Sn12LaCa3 (space group P4/mmm, tetragonal), neutral interstitial N atom (N_i), 32-atom cell, μi = μi(pure element) | MACE-MPA-0 (machine-learned potential) | E_f: 0.84 eV
AlGa2Ru3 (space group Cmmm, orthorhombic) | DFT (PBEsol) | density of states within about 0.2 eV of the Fermi energy: 0.839 states/eV per atom
MoTaSe4 (space group Pm, monoclinic), 2D sheet, 1 monolayer | HSE12s | density of states within about 0.2 eV of the Fermi energy: 0.385 states/eV per atom
MnBaP2Se8(10-10) slab (space group P-3, trigonal), 10.5 Å slab | r2SCAN+rVV10 | VBM depth below vacuum: 5.91 eV
TaMnRh6 (space group P4/mmm) | BEEF-vdW | cell volume per atom: 14.6 Å^3/atom
Ni3Ti7(10-10) slab (space group P63mc, hexagonal), 13.5 Å slab | hybrid DFT (HSE06) | work function Φ: 3.26 eV
Al16Ru7Ti6 (space group Fm-3m, cubic), neutral Al on the Ti site (Al_Ti), 29-atom cell, μi = μi(pure element) | DFT (PBEsol) | E_f: -0.83 eV
Rh3Ir(100) slab (space group I4/mmm, tetragonal), 7.6 Å slab | DFT (PBEsol) | computed band gap Eg: 0.00 eV
HfZr2SiC4 (space group P3m1) | DFT (r2SCAN) | computed band gap Eg: 0.98 eV
FeRu2Ta (space group Fm-3m, cubic) | DFT (PBEsol) | unit-cell edge length a: 6.104 Å | density: 12.82 g/cm³ | ⟨dNN⟩: 2.643 Å | minimum nearest-neighbour distance: 2.643 Å
Hg4CdS5(010) slab (space group Cm, monoclinic), 6.2 Å slab | HSEsol | EA: 4.35 eV
Fe7PtNi6 (space group P4/mmm), Co substituting for Ni (site 2 of 3), 16.7% Co | DFT (PBEsol) | unit-cell edge length a: 2.535 Å | c: 24.45 Å | mean dopant–neighbour distance over the 12 closest atoms: 2.485 Å | relative change in mean atomic volume: -0.011 %